At the PBEsol level, a (110)-oriented surface of BaAu2InSn (P4/nmm) (9.8 Å thick film) shows an E_surf of 0.67 J/m^2.

At the PET-OMat-S (machine-learned potential) level, a (100)-oriented surface of LaRu2GeP (I4mm) (4.1 Å thick film) shows an E_surf of 1.60 J/m^2.

According to PBEsol, the (10-10) surface of MgYAu2 (P63/mmc) (8.0 Å film) has an E_surf of 1.50 J/m^2.

At the r2SCAN level, the (001) surface of FeSb2 (Pnnm) (4.7 Å film) (remark: doubtful: it includes the strain energy of another functional's geometry) shows an E_surf of 0.73 J/m^2.

According to LDA, a (101)-oriented surface of Mg5Pt3 (I4/mcm) (11.7 Å thick film) (remark: doubtful: it includes the strain energy of another functional's geometry) has an E_surf of 1.36 J/m^2.

According to HSE06, the (001) surface of BaNiSb (P213) (3.4 Å film) (remark: doubtful: it includes the strain energy of another functional's geometry) has an E_surf of 0.60 J/m^2.

According to HSE06, a (010)-oriented surface of MgInBr3 (Pnma) (3.9 Å thick film) has an E_surf of 0.06 J/m^2.

At the HSE06 level, a (10-10)-oriented surface of Y3Se2 (R-3c) (7.9 Å thick film) (remark: doubtful: it includes the strain energy of another functional's geometry) shows an E_surf of 0.89 J/m^2.